Computed values

FeLi$_{5}$Si$_{2}$O$_{8}$ (No. 5) was studied in PBE+U, where its highest spin magnetic moment among all atomic sites equals 4.240 μB.
stranskiite (Zn$_{2}$CuAs$_{2}$O$_{8}$) ((010) plane strained biaxially by +2.25%) was studied in r2SCAN meta-GGA, where its highest spin magnetic moment among all atomic sites equals 0.666 μB.
Within PBE+U, Ga$_{2}$Ni$_{3}$Gd$_{2}$ (No. 51) is found to have a highest spin magnetic moment among all atomic sites of 6.940 μB.
Within PBEsol+U, layered perovskite MnK$_{2}$F$_{4}$ (+0.75% strain applied along the [110] axis) is found to have a highest spin magnetic moment among all atomic sites of 4.626 μB. When unstrained MnK2F4 (K2NiF4 type, I4/mmm) is measured, the ordered moment is 4.54 μB (single crystal, for Mn, 4.2 K, neutron scattering).
MnZnOS (P3m1) (-2.25% uniaxial strain along [0001]) was studied in TASK, where its highest spin magnetic moment among all atomic sites equals 4.528 μB.
Ta3Fe2Rh (Cmmm) was studied in DFT (PBE), where its highest spin magnetic moment among all atomic sites equals 1.530 μB.
Cs2AgNi3F12 (R-3m) was studied in r2SCAN meta-GGA, where its highest spin magnetic moment among all atomic sites equals 1.450 μB.
Within DFT (PBE), CoZnO2 (Cm) is found to have a highest spin magnetic moment among all atomic sites of 2.539 μB.
HCrO2 (Cmcm) was studied in DFT (PBEsol), where its highest spin magnetic moment among all atomic sites equals 2.726 μB.
rutile NiF$_{2}$ ((001) plane strained biaxially by -2.4%) was studied in LAK, where its highest spin magnetic moment among all atomic sites equals 1.756 μB. Experiment gives unstrained NiF2 (tetragonal, P42/mnm) an ordered moment of 2 μB (for Ni, 23 K).
Within PBE+U, ReVLi$_{4}$O$_{6}$ (No. 15) is found to have a highest spin magnetic moment among all atomic sites of 1.900 μB.
Within AM05, TiSrLiH$_{6}$ (No. 216) (-3% strain applied along the [111] axis) is found to have a highest spin magnetic moment among all atomic sites of 0.777 μB.